Computed values

Within r2SCAN, Sc₆Te₂S [C2/m] is found to have an absorption of a small sphere in water (400 to 700 nm) of 21 μm²/μm³ and an absorption of a small sphere in water (700 to 1350 nm) of 7.0 μm²/μm³.
MgAgBi [R3m] was studied in r2SCAN+rVV10, where its permittivity at 633 nm (ε1) equals -0.27 and its permittivity at 633 nm (ε2) equals 25.
CrLi₄AsO₆ [C2] was studied in r2SCAN+U shifted to the HSE06 gap, where its refractive index at 589 nm (perpendicular to the ab plane) equals 1.84, its refractive index at 589 nm (along b) equals 1.93 and its refractive index at 589 nm (along a) equals 1.93.
Cs2Sb2OF10 [P2/c] was studied in r2SCAN (remark: elastically unstable), where its elastic constant (C46) equals -1.4 GPa.
Al₅Zr₃ [I4/mmm] was studied in r2SCAN, where its permittivity at 633 nm (ε1) equals 2.2 and its permittivity at 633 nm (ε2) equals 28.
PtCa₅Ge₂ [I4/mcm] was studied in r2SCAN, where its mean Bader charge (Ca) equals 1.29 e, its mean Bader charge (Pt) equals -2.64 e and its mean Bader charge (Ge) equals -1.89 e.
CoTaGe [F4̄3m] was studied in r2SCAN, where its mean Bader charge (Ta) equals 1.38 e, its mean Bader charge (Co) equals -0.94 e and its mean Bader charge (Ge) equals -0.43 e.
Within r2SCAN, IrNi₂Nb₂ [P4/mbm] is found to have an electrons per atom (filled shells, Nb 4d) of 4.3, a band centre from the Fermi level (filled shells, Nb 4d) of -3.14 eV, an electrons per atom (filled shells, Ni 3d) of 8.7, a band centre from the Fermi level (filled shells, Ni 3d) of -2.87 eV, an electrons per atom (filled shells, Ir 5d) of 7.9 and a band centre from the Fermi level (filled shells, Ir 5d) of -3.30 eV.
Within r2SCAN, Ba2CaAu4Sn3 [P-4m2] is found to have a states at the Fermi level per eV per atom of its element (Ba 5d) of 0.49, a states at the Fermi level per eV per atom of its element (Ca 3d) of 0.28, a states at the Fermi level per eV per atom of its element (Au 5d) of 0.080, a states at the Fermi level per eV per atom of its element (Sn 5s) of 0.033 and a states at the Fermi level per eV per atom of its element (Sn 5p) of 0.50.
Within r2SCAN+rVV10, UCa₂Rb₃S₆ [C2/m] is found to have a field gradient Vzz (Ca) of 1.06 ×10²¹ V/m², a field gradient's asymmetry (Ca) of 0.16, a quadrupole coupling size (Ca) of 1.05 MHz and a highest NQR line (Ca) of 0.223 MHz.
Within r2SCAN+rVV10, Tb₂SmRb₃Te₆ [C2/m] is found to have a volume of 37.2 Å³ per atom.
Within r2SCAN, GaRh₆Nb₅ [Immm] is found to have a resistivity times mean free path along worst axis of 39.4 ×10⁻¹⁶ Ω m².
Within r2SCAN+rVV10, AuGa2Cl8 [C2/m] is found to have a distance to the next valence band of its spin of 0.96 eV.
Within r2SCAN, Mg3ZnAl12 [P4/mmm] is found to have a bulk modulus of 78 GPa.
Within r2SCAN+rVV10, SrCuInSe3 [P21/m] is found to have a hole mass (along b) of 0.36 m_e and a hole mass (at 2° from a) of 16 m_e.
Within r2SCAN+rVV10, α-stannous sulfide [Pnma] is found to have an electron mass (along c) of 0.17 m_e, an electron mass (along a) of 0.20 m_e and an electron mass (along b) of 0.24 m_e. Experiment gives it an electron mass of 0.45 m_e (density-of-states, approximate) and an electron mass of 0.45 m_e (orthorhombic, density-of-states).
C₁₄H₂₀CuN₄O₁₂Zn [P1̄] was studied in r2SCAN+rVV10, where its field gradient Vzz (Cu) equals -5.57 ×10²¹ V/m², its field gradient's asymmetry (Cu) equals 0.28, its quadrupole coupling size (Cu) equals 29.6 MHz, its highest NQR line (Cu) equals 15.0 MHz, its field gradient Vzz (Zn) equals 3.52 ×10²¹ V/m² and its field gradient's asymmetry (Zn) equals 0.64.
Within r2SCAN+rVV10, BiCs₂Te₃ [Cmcm] is found to have a nearest neighbours (Bi–Te) of 2.85 Å and a nearest neighbours (Cs–Te) of 3.87 Å.
Sn₂RhSr₃ [Pnma] was studied in r2SCAN, where its electrons per atom (filled shells, Rh 4d) equals 8.7, its band centre from the Fermi level (filled shells, Rh 4d) equals -1.91 eV, its electrons per atom (filled shells, Sn 5s) equals 1.7, its band centre from the Fermi level (filled shells, Sn 5s) equals -7.06 eV, its electrons per atom (filled shells, Sn 5p) equals 3.7 and its band centre from the Fermi level (filled shells, Sn 5p) equals -1.56 eV.
Within r2SCAN, Zn₄HfMg₃ [I4/mmm] is found to have a plasma frequency of 4.62 eV, a rms Fermi velocity of 6.50 ×10⁵ m/s, a resistivity times mean free path of 16.5 ×10⁻¹⁶ Ω m², a lowest plasma frequency of 4.57 eV, a highest plasma frequency of 4.72 eV and a resistivity times mean free path along best axis of 16.0 ×10⁻¹⁶ Ω m².
Within r2SCAN, Pt₂Co₂GeSi [P4mm] is found to have a states at the Fermi level per eV per atom of its element (Co 3d) of 1.08, a states at the Fermi level per eV per atom of its element (Pt 5d) of 0.22, a states at the Fermi level per eV per atom of its element (Ge 4s) of 0.030, a states at the Fermi level per eV per atom of its element (Ge 4p) of 0.13 and a states at the Fermi level per eV per atom of its element (Si 3p) of 0.093.
Within r2SCAN, Ca5MoN5 [Pbcm] is found to have a volume of 15.9 Å³ per atom.
Within r2SCAN, PtYSi [P6̄m2] is found to have a unscreened plasma energy of free electrons of 5.40 eV, a least unscreened plasma energy over polarisations of 4.50 eV, a lowest plasmon of 3.00 eV, a width of clear window above plasmon of 0.00 eV, a plasmonic quality −ε1/ε2 at 633 nm of 0.85 and a sunlight absorbed by an opaque piece of 41 %.
Within HSE06, BeCdSe₂ [Pmn2₁] is found to have a theoretical band gap of 2.37 eV.
Y4IrGa3 [Pmm2] was studied in r2SCAN, where its interband ε2 (3 eV) equals 9.2 and its interband ε2 (5 eV) equals 7.7.
LiMnPaS4 [Imma] was studied in r2SCAN, where its hole mass (along a) equals 0.68 m_e, its hole mass (along b) equals 2.9 m_e and its hole mass (along c) equals 15 m_e.
Cs₂GeOSeS [C2/m] was studied in r2SCAN+rVV10, where its energy above hull equals 16 meV/atom, its cohesive energy equals 3.78 eV/atom and its density equals 4.02 g/cm³.
Y2Sn [Pnma] was studied in r2SCAN, where its mean Bader charge (Y) equals 1.14 e and its mean Bader charge (Sn) equals -2.29 e.
Within r2SCAN shifted to the HSE06 gap, IrBiS [Pca2₁] is found to have a theoretical onset above band gap of 0.45 eV, an onset of direct absorption at 10 per μm of 1.82 eV, a direct absorption at 589 nm of 24 per μm and an efficiency of an ideal solar cell 0.5 μm thick by direct absorption of 19.5 %.
K6MoBr12 [R-3] was studied in r2SCAN+rVV10, where its quadrupole coupling size (Mo) equals 0.725 MHz and its highest NQR line (Mo) equals 0.217 MHz.
Within r2SCAN+rVV10 shifted to the HSE06 gap, Rb3Sr2NpS6 [C2/m] is found to have a refractive index at long wavelengths of 2.10, an electronic permittivity of 4.42, a refractive index at 589 nm of 2.26, a birefringence at long wavelengths of 0.077, a birefringence at 589 nm of 0.137 and an onset of direct absorption at 1 per μm of 2.59 eV.
Within r2SCAN+U, MnNi₂SbO₆ [P1] is found to have a gap slope with pressure of -2.6 meV/GPa, a theoretical gap slope with log volume of 0.49 eV, a theoretical least direct gap slope with log volume of -0.10 eV, a log moment slope with log volume of 0.21 and a hydrostatic bulk modulus of 186 GPa.